Simulation summary

Task: estimate the HSE06 result for B substituting for Al neighboring Ca substituting for Al (B_Al–Ca_Al) in AlN (aluminum nitride) (charge 0, spin 1/2, about Cs symmetry, nucleus: B with 3 N at 1.44 to 1.54 Å, part of the defect, 2.84 Å from the atom with the most spin) (remark: in a test radical the isotropic part was over 25% off the all-electron value).
Answer: smallest-magnitude principal value of the ¹¹B hyperfine tensor -0.09 MHz, intermediate-magnitude principal value of the ¹¹B hyperfine tensor -0.26 MHz, principal ¹¹B hyperfine coupling constant with the largest absolute value 1.57 MHz and core-polarization correction to the ¹¹B Fermi-contact hyperfine coupling 0.82 MHz

Task: estimate the HSE06 result for C substituting for B neighboring Mg substituting for B (C_B–Mg_B) in BN (boron nitride) (space group F-43m) (charge -1, spin 1/2, about C1 symmetry, nucleus: B with 4 N at 1.54 to 1.59 Å, 2.55 Å from the atom with the most spin) (remark: this charge is never the stable one; in a test radical the isotropic part was over 25% off the all-electron value).
Answer: smallest-magnitude principal value of the ¹¹B hyperfine tensor 8.78 MHz, intermediate-magnitude principal value of the ¹¹B hyperfine tensor 9.78 MHz, principal ¹¹B hyperfine coupling constant with the largest absolute value 14.7 MHz and core-polarization correction to the ¹¹B Fermi-contact hyperfine coupling -1.51 MHz